According to SevenNet-0 (machine-learned potential), Ti4Zn3 (space group P6/mmm) has a formation energy per atom of -0.2 eV per atom.
According to MACE-MPA-0 (machine-learned potential), H6K2O6Pb (space group R-3) (remark: doubtful: it relaxed to a cell whose proportions differ from the given one's by over 8%) has a formation energy per atom of -1.3 eV per atom.
At the r²SCAN level, Ti8MgCd3 (space group C2/m) shows a formation energy per atom of -0.1 eV per atom.
According to LDA, Al2NbTi3 (space group P-3m1) has a formation energy per atom of -0.3 eV per atom.
At the GGA-PBEsol level, CdS3Zn2 (space group P6_3mc) shows a formation energy per atom of -0.7 eV per atom.
At the GGA-PBEsol level, Al3As3In4Sb4 (space group R3m) shows a formation energy per atom of -0.1 eV per atom.
At the optB88-vdW level, Al2PtRu (space group Pmmm) shows a formation energy per atom of -0.9 eV per atom.
At the LDA level, GaNaO4Sn (space group I-4) shows a formation energy per atom of -1.9 eV per atom.
According to PET-MAD-S 1.6 (machine-learned potential), HfZr3V4Ge4 (space group I4mm) has a formation energy per atom of -0.7 eV per atom.
According to TM, Al2LaSi2Y (space group P-3m1) has a formation energy per atom of -0.7 eV per atom.
According to r²SCAN, RbSe6Si2Tl3 (space group P1) has a formation energy per atom of -0.7 eV per atom.
According to AM05, BaMgSe2 (space group Cmcm) (remark: doubtful: it includes the strain energy of another functional's geometry) has a formation energy per atom of -1.7 eV per atom.
According to r²SCAN, double perovskite AlO6Sr2Ta has a formation energy per atom of -3.4 eV per atom.
At the MACE-MPA-0 (machine-learned potential) level, Ti2V3 (space group Fmmm) shows a formation energy per atom of 0.1 eV per atom.
According to r²SCAN, Au2LaP2Sr (space group P-3m1) has a formation energy per atom of -1.1 eV per atom.
According to SevenNet-0+D3(BJ) (machine-learned potential), LiAg3TiS4 (space group P-43m) has a formation energy per atom of -0.7 eV per atom.
At the r²SCAN level, InPd5 (space group R32) shows a formation energy per atom of -0.3 eV per atom.
At the PET-MAD-S 1.6 (machine-learned potential) level, SSeSn4Te2 (space group R-3m) shows a formation energy per atom of -0.3 eV per atom.
According to HSE, Ge3HfMn3Sc2 (space group Amm2) has a formation energy per atom of -0.6 eV per atom.
At the r2SCAN-L level, CdS4Zn3 (space group Amm2) shows a formation energy per atom of -0.9 eV per atom.
At the rVV10 level, Nb2Se (space group P4/nmm) shows a formation energy per atom of -0.5 eV per atom.
According to r2SCAN+D3(BJ)-ATM, K2Li2Te4Zr (space group C222) has a formation energy per atom of -1.2 eV per atom.
At the GGA-PBEsol level, Co2LiNaO4 (space group R-3m) (1/1 superlattice) shows a formation energy per atom of -1.5 eV per atom.
According to mBEEF, As2BrISr4 (space group R-3m) has a formation energy per atom of -1.8 eV per atom.